DFT results

bond-breaking step MoO2Cl2* → MoOCl2* + O* on chlorine-precovered molybdenum (110), 8.0 Cl nm⁻², 1.12 nm² surface supercell; harmonic transition-state theory on r²SCAN+rVV10//rev-vdW-DF2 (remark: the same calculation in rev-vdW-DF2 missed its lab check on clean surfaces' barriers; the layer rearranges into a higher form than its reference, and a lower one may exist; the saddle has no imaginary mode on a rigid slab; may be too fast, as any rise to the separated fragments isn't counted); log10 of the forward rate coefficient in s⁻¹ at 200 °C: 2.8; log10 of the forward rate coefficient in s⁻¹ at 300 °C: 4.5; log10 of the forward rate coefficient in s⁻¹ at 400 °C: 5.7
the reaction CH3C(C)C(CH)CH3* → CH3C(C)CCH3* + CH* on Ru(0001); harmonic transition-state theory on RPBE//rev-vdW-DF2; log10 of the forward rate coefficient in s⁻¹ at 200 °C: 4.5; log10 of the forward rate coefficient in s⁻¹ at 300 °C: 6.0; log10 of the forward rate coefficient in s⁻¹ at 400 °C: 7.1; log10 of the reverse reaction rate per site in s⁻¹ at unit coverages and 300 °C: 6.3